Simulation summary

r²SCAN gives AlInSr2S5 (100) [Cmc21] (top layer AlInSr2S5, then AlInSr2S5, from the bulk band edges) a valence band maximum below the vacuum level of 5.5 eV.

r²SCAN predicts that AgBSe2 (101) [I-42d] (top layer Se, then B, from the bulk band edges) has a valence band maximum below the vacuum level of 5.6 eV.

HSE06 predicts that Aurivillius-phase strontium bismuth niobate (100) [Cmc21] (top layer a half layer of O, then Bi, from the bulk band edges) has a valence band maximum below the vacuum level of 8.5 eV.

HSE06 gives Mo2CaSrO8 (101) [I-4m2] (top layer Sr, then 2 O, from the bulk band edges) a valence band maximum below the vacuum level of 6.9 eV.

r2SCAN+rVV10 predicts that MgSrBaSbP (130) [Cmc21] (top layer Sr, then Mg, from the bulk band edges) has a valence band maximum below the vacuum level of 3.1 eV.

r²SCAN predicts that lanthanum oxyselenide (01-11) [P-3m1] (top layer O, then La, from the bulk band edges) has a valence band maximum below the vacuum level of 4.9 eV.

r2SCAN+rVV10 predicts that In2BaSe4 (010) [Fddd] (top layer Se, then In, from the bulk band edges) has a valence band maximum below the vacuum level of 6.6 eV.

HSE06 gives the (001) surface of BaV3O8 [P21/m] (ending in O over Ba, from the bulk band edges) a valence band maximum below the vacuum level of 5.8 eV.

HSE06 gives the (40-1) surface of Si2SeS3 [Cm] (ending in S over S, from the bulk band edges) a valence band maximum below the vacuum level of 6.8 eV.

HSE06 predicts that the (100) surface of Ba7SrTi8O24 [I4mm] (ending in Ba7SrO8 over Ti8O16, from the bulk band edges) has a valence band maximum below the vacuum level of 3.7 eV.

HSE06 gives lanthanum indate (11-20) [P63/mmc] (top layer LaInO3, then LaInO3, from the bulk band edges) a valence band maximum below the vacuum level of 6.2 eV.

r2SCAN+rVV10 gives the (011) surface of Ba4Fe3Se10 [P21/c] (ending in Se over Ba and Se, from the bulk band edges) a valence band maximum below the vacuum level of 4.3 eV.

r2SCAN+U predicts that Mo7La7O30 (10-10) [R-3] (top layer 2 O (out of 5 O), then 2 O (out of 3 O), La (out of LaO), LaO, Mo, Mo (out of MoO), O, O (out of MoO), O (out of LaO), O, O (out of 3 O), 2 O, 3 O (out of 5 O) and LaMo, from the bulk band edges) has a valence band maximum below the vacuum level of 5.1 eV.

r²SCAN predicts that the (121) surface of Li3AuS2 [Ibam] (ending in half a plane of Au over Li, from the bulk band edges) has a valence band maximum below the vacuum level of 4.6 eV.

HSE06 predicts that IrCuSr3O6 (110) [C2/c] (top layer O, then Sr, from the bulk band edges) has a valence band maximum below the vacuum level of 4.1 eV.

r²SCAN gives HfGe2O6 (100) [C2/c] (top layer O, then O and Ge, from the bulk band edges) a valence band maximum below the vacuum level of 8.4 eV.